Relaxed structures from a DFT study of Sb substituting for Si at the coincidence interface of C54 TiSi2(001) with two sheets of graphene

They can include metastable forms and reference structures, such as a clean host or a free molecule. Learned potentials proposed many of the starting structures, and made any amorphous part.

A slab (C48SbSi41Ti21), relaxed in r2SCAN+rVV10 with the first 33 atoms held:
111
Lattice="7.103 4.1253 0 -7.1453 4.1253 0 0 0 32.85" pbc="T T F"
C 0.373 1.12 9.804
C -0.817 1.809 9.791
C 1.558 1.809 9.846
C -0.826 3.184 9.804
C 1.55 3.184 9.85
C 3.924 3.184 9.816
C -2.015 3.872 9.819
C 0.36 3.873 9.82
C 2.735 3.872 9.849
C 5.109 3.873 9.774
C -2.023 5.246 9.799
C 0.351 5.247 9.805
C 5.1 5.247 9.793
C -3.213 5.934 9.832
C -0.837 5.934 9.768
C -0.845 7.309 9.757
C 0.34 7.997 9.791
C -3.199 3.184 9.867
C -4.39 3.873 9.879
C -4.398 5.246 9.863
C 2.726 5.246 9.866
C 1.536 5.935 9.852
C 3.912 5.934 9.851
C 1.527 7.309 9.851
Ti 0.351 2.51 13.166
Si -1.908 3.836 13.214
Si 2.838 3.839 13.213
Si -4.543 5.298 13.215
Si 0.211 5.307 13.21
Si 4.976 5.291 13.208
Ti -2.051 6.631 13.166
Ti 2.7 6.632 13.16
Si 0.426 7.975 13.204
C -0.816 0.531 6.475
C -2.006 1.22 6.484
C 0.369 1.22 6.488
C -4.389 2.594 6.511
C -2.014 2.594 6.491
C 0.361 2.594 6.492
C 2.736 2.594 6.504
C -5.578 3.282 6.502
C -3.203 3.282 6.506
C -0.829 3.282 6.487
C 1.546 3.282 6.502
C 3.921 3.282 6.492
C -5.587 4.657 6.502
C -3.212 4.657 6.503
C -0.837 4.657 6.483
C 1.538 4.657 6.502
C 3.912 4.657 6.494
C -4.401 5.345 6.508
C -2.027 5.345 6.485
C 0.348 5.345 6.488
C 2.723 5.345 6.507
C -2.035 6.719 6.478
C 0.34 6.719 6.484
C -0.85 7.407 6.472
Si 1.555 1.845 15.323
Si -0.859 3.172 15.324
Si 3.891 3.172 15.322
Ti -3.225 4.57 15.273
Ti 1.524 4.57 15.278
Ti 6.274 4.569 15.287
Si -0.842 5.965 15.323
Si 3.909 5.965 15.313
Si 1.492 7.301 15.314
Si -0.799 1.824 17.449
Si -3.256 3.185 17.436
Ti -5.6 4.572 17.439
Ti -0.848 4.568 17.447
Ti 3.9 4.571 17.436
Si -3.196 5.953 17.445
Si 1.554 5.956 17.448
Si 1.496 3.19 17.457
Si -0.895 7.31 17.451
Si 0.332 1.121 19.569
Ti -2.029 2.517 19.557
Ti 2.729 2.509 19.575
Si -4.375 3.906 19.551
Si 0.371 3.901 19.588
Si 5.122 3.904 19.553
Si -2.075 5.233 19.566
Si 2.675 5.229 19.554
Ti 0.327 6.625 19.579
Ti 2.679 6.63 21.65
Ti 0.35 2.497 21.707
Si -2 3.921 21.715
Si 2.763 3.918 21.731
Si -4.423 5.209 21.703
Si 0.286 5.236 21.747
Si 5.037 5.231 21.666
Ti -2.036 6.635 21.667
Si 0.345 8.026 21.694
Si -3.156 1.985 23.721
Ti -0.831 0.49 23.817
Si 1.659 1.876 23.823
Si -0.861 3.141 23.834
Si 3.931 3.124 23.84
Si -5.531 3.243 23.787
Ti 1.517 4.576 23.911
Si -0.908 6.004 23.901
Ti -3.194 4.635 23.963
Si 3.574 4.716 25.636
Si 0.772 6.267 25.765
Si 1.12 2.975 25.874
Ti -0.994 4.404 25.948
Si -3.399 3.091 26.049
Ti -5.74 4.574 25.958
Ti 5.637 3.283 26.121
Si -0.978 1.719 26.195
Sb -3.404 5.613 26.959

A slab (C48SbSi41Ti21), relaxed in r2SCAN+rVV10 with the first 33 atoms held:
111
Lattice="7.103 4.1253 0 -7.1453 4.1253 0 0 0 32.85" pbc="T T F"
C 0.373 1.12 9.804
C -0.817 1.809 9.791
C 1.558 1.809 9.846
C -0.826 3.184 9.804
C 1.55 3.184 9.85
C 3.924 3.184 9.816
C -2.015 3.872 9.819
C 0.36 3.873 9.82
C 2.735 3.872 9.849
C 5.109 3.873 9.774
C -2.023 5.246 9.799
C 0.351 5.247 9.805
C 5.1 5.247 9.793
C -3.213 5.934 9.832
C -0.837 5.934 9.768
C -0.845 7.309 9.757
C 0.34 7.997 9.791
C -3.199 3.184 9.867
C -4.39 3.873 9.879
C -4.398 5.246 9.863
C 2.726 5.246 9.866
C 1.536 5.935 9.852
C 3.912 5.934 9.851
C 1.527 7.309 9.851
Ti 0.351 2.51 13.166
Si -1.908 3.836 13.214
Si 2.838 3.839 13.213
Si -4.543 5.298 13.215
Si 0.211 5.307 13.21
Si 4.976 5.291 13.208
Ti -2.051 6.631 13.166
Ti 2.7 6.632 13.16
Si 0.426 7.975 13.204
C -0.853 0.533 6.477
C -2.043 1.221 6.481
C 0.332 1.221 6.492
C -4.426 2.595 6.508
C -2.051 2.595 6.487
C 0.323 2.595 6.494
C 2.698 2.595 6.497
C -5.616 3.284 6.504
C -3.241 3.284 6.499
C -0.866 3.284 6.486
C 1.509 3.284 6.501
C 3.883 3.284 6.483
C -5.624 4.658 6.503
C -3.249 4.658 6.494
C -0.874 4.658 6.481
C 1.5 4.658 6.502
C 3.875 4.658 6.488
C -4.439 5.346 6.501
C -2.064 5.346 6.478
C 0.311 5.346 6.49
C 2.685 5.346 6.503
C -2.072 6.72 6.472
C 0.302 6.72 6.488
C -0.887 7.409 6.473
Si 1.554 1.843 15.322
Si -0.859 3.171 15.323
Si 3.892 3.174 15.322
Ti -3.225 4.569 15.274
Ti 1.523 4.571 15.278
Ti 6.274 4.569 15.285
Si -0.841 5.967 15.323
Si 3.909 5.964 15.315
Si 1.491 7.3 15.315
Si -0.796 1.825 17.446
Si -3.254 3.184 17.439
Ti -5.599 4.57 17.44
Ti -0.849 4.569 17.443
Ti 3.9 4.57 17.441
Si -3.198 5.952 17.445
Si 1.554 5.957 17.45
Si 1.495 3.189 17.452
Si -0.898 7.309 17.452
Si 0.327 1.11 19.566
Ti -2.026 2.507 19.558
Ti 2.726 2.51 19.569
Si -4.377 3.898 19.553
Si 0.373 3.905 19.577
Si 5.125 3.906 19.562
Si -2.071 5.243 19.557
Si 2.673 5.23 19.562
Ti 0.324 6.631 19.582
Ti 0.353 2.493 21.687
Si -2.008 3.911 21.682
Si 2.772 3.923 21.735
Si -4.441 5.211 21.68
Si 0.296 5.242 21.734
Si 5.045 5.221 21.696
Ti -2.049 6.633 21.676
Ti 2.696 6.624 21.664
Si 0.329 8.028 21.724
Si 1.63 1.853 23.808
Si -3.139 1.977 23.765
Si -5.516 3.231 23.777
Si -0.863 3.196 23.756
Ti -0.828 0.502 23.919
Si 3.911 3.094 23.874
Ti -3.2 4.612 23.88
Ti 1.5 4.557 23.911
Si -0.916 5.982 23.872
Si 3.528 4.699 25.652
Si 0.709 6.277 25.729
Si 1.275 2.951 25.888
Ti -1.044 4.379 25.915
Ti -5.69 4.552 25.933
Si -3.527 3.202 26.045
Ti -1.613 7.265 26.141
Si -3.436 5.563 26.424
Sb -0.934 1.666 26.784

A slab (C48SbSi41Ti21), relaxed in r2SCAN+rVV10 with the first 33 atoms held:
111
Lattice="7.103 4.1253 0 -7.1453 4.1253 0 0 0 32.85" pbc="T T F"
C 0.373 1.12 9.804
C -0.817 1.809 9.791
C 1.558 1.809 9.846
C -0.826 3.184 9.804
C 1.55 3.184 9.85
C 3.924 3.184 9.816
C -2.015 3.872 9.819
C 0.36 3.873 9.82
C 2.735 3.872 9.849
C 5.109 3.873 9.774
C -2.023 5.246 9.799
C 0.351 5.247 9.805
C 5.1 5.247 9.793
C -3.213 5.934 9.832
C -0.837 5.934 9.768
C -0.845 7.309 9.757
C 0.34 7.997 9.791
C -3.199 3.184 9.867
C -4.39 3.873 9.879
C -4.398 5.246 9.863
C 2.726 5.246 9.866
C 1.536 5.935 9.852
C 3.912 5.934 9.851
C 1.527 7.309 9.851
Ti 0.351 2.51 13.166
Si -1.908 3.836 13.214
Si 2.838 3.839 13.213
Si -4.543 5.298 13.215
Si 0.211 5.307 13.21
Si 4.976 5.291 13.208
Ti -2.051 6.631 13.166
Ti 2.7 6.632 13.16
Si 0.426 7.975 13.204
C 0.364 1.157 6.482
C -2.019 2.531 6.489
C 0.355 2.531 6.486
C 2.73 2.531 6.501
C -3.209 3.219 6.503
C -0.835 3.219 6.482
C 1.54 3.219 6.497
C 3.915 3.219 6.49
C -5.592 4.593 6.495
C -3.217 4.593 6.5
C -0.843 4.593 6.478
C 1.532 4.593 6.495
C 3.907 4.593 6.492
C 6.281 4.593 6.471
C -4.407 5.282 6.504
C -2.032 5.282 6.483
C 0.342 5.282 6.481
C 2.717 5.282 6.502
C 5.092 5.282 6.481
C -2.041 6.656 6.476
C 0.334 6.656 6.477
C 2.709 6.656 6.506
C -0.856 7.345 6.467
C 1.519 7.344 6.495
Si 1.556 1.844 15.324
Si -0.86 3.171 15.324
Si 3.889 3.172 15.323
Ti -3.225 4.57 15.273
Ti 1.524 4.571 15.28
Ti 6.273 4.569 15.286
Si -0.842 5.965 15.324
Si 3.909 5.965 15.315
Si 1.49 7.301 15.316
Si -0.801 1.824 17.448
Si -3.26 3.186 17.436
Ti -5.603 4.572 17.442
Ti -0.851 4.568 17.447
Ti 3.898 4.569 17.438
Si -3.196 5.953 17.447
Si 1.552 5.957 17.449
Si 1.494 3.189 17.456
Si -0.897 7.309 17.451
Si 0.327 1.121 19.569
Ti -2.032 2.516 19.557
Ti 2.724 2.505 19.577
Si -4.377 3.907 19.556
Si 0.368 3.901 19.586
Si 5.121 3.898 19.553
Si -2.08 5.23 19.57
Si 2.676 5.225 19.557
Ti 0.325 6.626 19.581
Ti 2.68 6.628 21.65
Ti 0.334 2.504 21.706
Si -1.994 3.913 21.717
Si 2.753 3.915 21.722
Si -4.427 5.215 21.713
Si 0.29 5.233 21.747
Si 5.026 5.232 21.662
Ti -2.031 6.63 21.679
Si 0.334 8.028 21.69
Si -3.133 1.969 23.692
Si 1.592 1.888 23.808
Si 3.943 3.066 23.848
Si -5.538 3.271 23.771
Ti 6.245 4.592 23.809
Si -0.877 3.129 23.885
Ti -3.197 4.586 23.94
Ti 1.544 4.589 23.919
Si -0.891 5.997 23.9
Si 3.639 4.699 25.573
Si 0.782 6.339 25.746
Si 1.353 3.041 25.928
Ti -5.648 4.642 25.926
Ti -0.899 4.472 25.977
Si -0.713 1.789 26.095
Ti 5.722 3.39 26.168
Si -3.365 5.941 26.287
Sb -3.333 3.304 26.612

A slab (C48SbSi41Ti21), relaxed in r2SCAN+rVV10 with the first 33 atoms held:
111
Lattice="7.103 4.1253 0 -7.1453 4.1253 0 0 0 32.85" pbc="T T F"
C 0.373 1.12 9.804
C -0.817 1.809 9.791
C 1.558 1.809 9.846
C -0.826 3.184 9.804
C 1.55 3.184 9.85
C 3.924 3.184 9.816
C -2.015 3.872 9.819
C 0.36 3.873 9.82
C 2.735 3.872 9.849
C 5.109 3.873 9.774
C -2.023 5.246 9.799
C 0.351 5.247 9.805
C 5.1 5.247 9.793
C -3.213 5.934 9.832
C -0.837 5.934 9.768
C -0.845 7.309 9.757
C 0.34 7.997 9.791
C -3.199 3.184 9.867
C -4.39 3.873 9.879
C -4.398 5.246 9.863
C 2.726 5.246 9.866
C 1.536 5.935 9.852
C 3.912 5.934 9.851
C 1.527 7.309 9.851
Ti 0.351 2.51 13.166
Si -1.908 3.836 13.214
Si 2.838 3.839 13.213
Si -4.543 5.298 13.215
Si 0.211 5.307 13.21
Si 4.976 5.291 13.208
Ti -2.051 6.631 13.166
Ti 2.7 6.632 13.16
Si 0.426 7.975 13.204
Sb -1.893 3.237 3.738
C -1.875 2.54 6.052
C -1.882 3.955 6.051
C -3.07 1.866 6.331
C -0.671 1.865 6.301
C -3.083 4.629 6.315
C -0.684 4.628 6.315
C -0.668 0.498 6.425
C 5.243 3.93 6.391
C -3.086 5.996 6.438
C -0.698 5.995 6.438
C -1.894 6.69 6.391
C -4.241 2.556 6.516
C 0.497 2.556 6.487
C -4.25 3.939 6.502
C 0.488 3.939 6.498
C 4.048 4.624 6.454
C 1.686 1.872 6.61
C 2.878 2.558 6.598
C -6.631 3.936 6.585
C 2.869 3.936 6.611
C -5.44 4.623 6.611
C 1.673 4.622 6.635
C 1.676 5.997 6.636
C 0.48 6.683 6.598
Si 1.554 1.842 15.323
Si -0.86 3.171 15.324
Si 3.89 3.172 15.321
Ti -3.225 4.569 15.274
Ti 1.524 4.571 15.278
Ti 6.273 4.569 15.286
Si -0.841 5.966 15.323
Si 3.909 5.965 15.315
Si 1.491 7.301 15.315
Si -3.257 3.185 17.44
Ti -5.603 4.57 17.442
Ti -0.851 4.569 17.445
Ti 3.899 4.568 17.437
Si -3.196 5.952 17.446
Si 1.552 5.957 17.446
Si -0.801 1.825 17.45
Si 1.491 3.189 17.451
Si -0.9 7.31 17.455
Si 0.324 1.115 19.573
Ti -2.027 2.509 19.563
Ti 2.721 2.508 19.566
Si -4.378 3.906 19.555
Si 0.367 3.905 19.58
Si 5.119 3.902 19.565
Si -2.076 5.236 19.569
Si 2.676 5.224 19.554
Ti 0.328 6.631 19.579
Ti 2.688 6.619 21.646
Ti 0.321 2.509 21.695
Si -1.996 3.904 21.704
Si 2.746 3.919 21.707
Si -4.442 5.229 21.692
Si 0.291 5.237 21.743
Si 5.026 5.229 21.706
Ti -2.04 6.633 21.689
Si 0.336 8.022 21.714
Si -3.146 1.999 23.739
Si 1.559 1.885 23.771
Si 3.923 3.075 23.841
Si -5.48 3.272 23.775
Si -0.909 3.121 23.891
Ti -3.212 4.606 23.865
Ti 1.542 4.603 23.914
Ti 6.289 4.579 23.881
Si -0.913 5.983 23.889
Si 3.679 4.659 25.554
Si 0.681 6.39 25.716
Si 1.362 3.044 25.889
Ti -0.997 4.479 25.942
Ti -5.571 4.672 25.867
Si -3.278 5.893 26.113
Si -0.712 1.868 26.257
Ti 5.744 3.497 26.352

A slab (C48SbSi41Ti21, net moment 2.2 μB), relaxed in r2SCAN+rVV10 with the first 33 atoms held:
111
Lattice="7.103 4.1253 0 -7.1453 4.1253 0 0 0 32.85" pbc="T T F"
C 0.373 1.12 9.804
C -0.817 1.809 9.791
C 1.558 1.809 9.846
C -0.826 3.184 9.804
C 1.55 3.184 9.85
C 3.924 3.184 9.816
C -2.015 3.872 9.819
C 0.36 3.873 9.82
C 2.735 3.872 9.849
C 5.109 3.873 9.774
C -2.023 5.246 9.799
C 0.351 5.247 9.805
C 5.1 5.247 9.793
C -3.213 5.934 9.832
C -0.837 5.934 9.768
C -0.845 7.309 9.757
C 0.34 7.997 9.791
C -3.199 3.184 9.867
C -4.39 3.873 9.879
C -4.398 5.246 9.863
C 2.726 5.246 9.866
C 1.536 5.935 9.852
C 3.912 5.934 9.851
C 1.527 7.309 9.851
Ti 0.351 2.51 13.166
Si -1.908 3.836 13.214
Si 2.838 3.839 13.213
Si -4.543 5.298 13.215
Si 0.211 5.307 13.21
Si 4.976 5.291 13.208
Ti -2.051 6.631 13.166
Ti 2.7 6.632 13.16
Si 0.426 7.975 13.204
Sb -3.557 3.211 2.951
C -0.765 1.761 6.478
C 1.61 1.761 6.497
C -1.954 2.45 6.508
C 0.42 2.45 6.478
C 2.795 2.45 6.497
C -4.338 3.824 6.547
C -1.963 3.824 6.509
C 0.412 3.824 6.475
C 2.787 3.824 6.494
C 5.161 3.824 6.465
C -5.527 4.513 6.513
C -3.152 4.513 6.53
C -0.778 4.513 6.475
C 1.597 4.513 6.491
C 3.972 4.513 6.495
C 6.347 4.513 6.463
C -3.16 5.887 6.499
C -0.786 5.887 6.461
C 1.589 5.887 6.508
C 3.964 5.886 6.526
C -1.976 6.575 6.466
C 0.399 6.575 6.476
C 2.774 6.575 6.544
C 0.391 7.949 6.479
Si 1.554 1.842 15.323
Si -0.86 3.171 15.324
Si 3.89 3.172 15.321
Ti -3.225 4.569 15.275
Ti 1.524 4.571 15.278
Ti 6.273 4.569 15.286
Si -0.841 5.966 15.323
Si 3.909 5.965 15.316
Si 1.491 7.301 15.315
Si -3.257 3.185 17.44
Ti -5.604 4.57 17.442
Ti -0.852 4.569 17.445
Ti 3.899 4.568 17.438
Si -3.196 5.952 17.446
Si 1.552 5.957 17.446
Si -0.801 1.826 17.451
Si 1.491 3.189 17.451
Si -0.9 7.31 17.455
Si 0.323 1.115 19.573
Ti -2.027 2.509 19.564
Ti 2.721 2.508 19.567
Si -4.379 3.907 19.555
Si 0.367 3.906 19.579
Si 5.119 3.901 19.566
Si -2.076 5.236 19.569
Si 2.676 5.224 19.554
Ti 0.328 6.631 19.58
Ti 2.688 6.62 21.645
Ti 0.32 2.511 21.695
Si -1.997 3.905 21.703
Si 2.744 3.918 21.707
Si -4.441 5.229 21.692
Si 0.291 5.238 21.74
Si 5.028 5.228 21.71
Ti -2.041 6.633 21.689
Si 0.336 8.023 21.715
Si -3.149 2.001 23.739
Si 1.557 1.885 23.769
Si 3.924 3.077 23.843
Si -5.481 3.271 23.777
Si -0.911 3.122 23.893
Ti -3.21 4.606 23.864
Ti 1.54 4.604 23.908
Ti 6.293 4.58 23.882
Si -0.903 5.981 23.885
Si 3.662 4.665 25.556
Si 0.695 6.39 25.726
Si 1.379 3.051 25.885
Ti -0.989 4.49 25.941
Ti -5.565 4.676 25.866
Si -3.275 5.896 26.104
Si -0.708 1.889 26.238
Ti 5.751 3.511 26.338

A slab (C48Si42Ti21), relaxed in r2SCAN+rVV10 with the first 33 atoms held:
111
Lattice="7.103 4.1253 0 -7.1453 4.1253 0 0 0 32.85" pbc="T T F"
C 0.373 1.12 9.804
C -0.817 1.809 9.791
C 1.558 1.809 9.846
C -0.826 3.184 9.804
C 1.55 3.184 9.85
C 3.924 3.184 9.816
C -2.015 3.872 9.819
C 0.36 3.873 9.82
C 2.735 3.872 9.849
C 5.109 3.873 9.774
C -2.023 5.246 9.799
C 0.351 5.247 9.805
C 5.1 5.247 9.793
C -3.213 5.934 9.832
C -0.837 5.934 9.768
C -0.845 7.309 9.757
C 0.34 7.997 9.791
C -3.199 3.184 9.867
C -4.39 3.873 9.879
C -4.398 5.246 9.863
C 2.726 5.246 9.866
C 1.536 5.935 9.852
C 3.912 5.934 9.851
C 1.527 7.309 9.851
Ti 0.351 2.51 13.166
Si -1.908 3.836 13.214
Si 2.838 3.839 13.213
Si -4.543 5.298 13.215
Si 0.211 5.307 13.21
Si 4.976 5.291 13.208
Ti -2.051 6.631 13.166
Ti 2.7 6.632 13.16
Si 0.426 7.975 13.204
C -0.781 1.75 6.482
C 1.593 1.75 6.501
C -1.971 2.439 6.49
C 0.404 2.439 6.491
C 2.779 2.439 6.503
C -4.354 3.813 6.51
C -1.979 3.813 6.491
C 0.395 3.813 6.491
C 2.77 3.813 6.502
C 5.145 3.813 6.476
C -5.544 4.501 6.501
C -3.169 4.502 6.502
C -0.794 4.502 6.483
C 1.581 4.502 6.5
C 3.955 4.502 6.492
C 6.33 4.501 6.474
C -3.177 5.876 6.495
C -0.802 5.876 6.476
C 1.572 5.876 6.5
C 3.947 5.876 6.5
C -1.992 6.564 6.478
C 0.383 6.564 6.483
C 2.757 6.564 6.51
C 0.374 7.938 6.483
Si 1.555 1.845 15.323
Si -0.859 3.173 15.323
Si 3.891 3.174 15.323
Ti -3.225 4.571 15.273
Ti 1.524 4.572 15.278
Ti 6.274 4.569 15.286
Si -0.84 5.967 15.324
Si 3.909 5.965 15.315
Si 1.491 7.301 15.316
Si -0.798 1.824 17.447
Si -3.257 3.187 17.436
Ti -5.6 4.573 17.44
Ti -0.849 4.569 17.448
Ti 3.9 4.571 17.441
Si -3.196 5.952 17.446
Si 1.554 5.957 17.449
Si 1.494 3.191 17.454
Si -0.896 7.311 17.453
Si 0.329 1.121 19.568
Ti -2.028 2.514 19.552
Ti 2.727 2.513 19.57
Si -4.376 3.905 19.551
Si 0.372 3.904 19.586
Si 5.125 3.903 19.561
Si -2.074 5.237 19.569
Si 2.675 5.23 19.561
Ti 0.327 6.627 19.582
Ti 0.346 2.501 21.706
Si -1.988 3.909 21.694
Si 2.765 3.92 21.734
Si -4.435 5.221 21.682
Si 0.298 5.237 21.748
Si 5.03 5.231 21.672
Ti -2.039 6.634 21.683
Ti 2.687 6.632 21.655
Si 0.339 8.026 21.698
Si -3.148 1.995 23.733
Si 1.639 1.879 23.812
Si -5.529 3.261 23.783
Ti 6.26 4.595 23.821
Si -0.857 3.131 23.86
Si 3.935 3.099 23.885
Ti -3.19 4.613 23.867
Ti 1.534 4.582 23.917
Si -0.882 5.997 23.898
Si 3.599 4.75 25.64
Si 0.805 6.304 25.77
Si 1.263 2.998 25.901
Ti -0.963 4.433 25.971
Ti -5.651 4.608 25.965
Si -0.892 1.767 26.126
Si -3.374 3.248 26.078
Ti 5.649 3.29 26.134
Si -3.329 5.639 26.358
